Calculated properties

DFT-PBEsol predicts that Mg3BN3 in P4/mmm, #123 (at 4 GPa) (remark: without LO-TO splitting) has a highest zone-center phonon frequency of 1764 cm⁻¹.
DFT-PBEsol gives Al2MoVN4 in P3m1, #156 a volume of 9 Å³ per atom.
r2SCAN+rVV10 predicts that W3Nb2MoRu3Ni3 in P-1, #2 has an energy of mixing from WMoRuNi and WNbRuNi in the Pmmm structure of -4.662 meV/atom.
r2SCAN+D3(BJ) predicts that Li2GaScO4 in P2/m, #10 has a formation energy of -2.7 eV per atom.
vdW-DF2 predicts that Pd3TeS3Se2 in P3m1, #156 has a formation energy of -0.2 eV per atom.
DFT-PBEsol predicts that Ti2MoC2Si in P-6m2, #187 has a volume of 12 Å³ per atom.
rev-vdW-DF2 gives W2RuAl3 in P6_3/mmc, #194 a density of states within about 0.4 eV of the Fermi level of 0.488 states/eV per atom.
DFT (LDA) predicts that MgCu2Sn in Fm-3m, #225 (remark: without LO-TO splitting) has a highest zone-center phonon frequency of 241 cm⁻¹.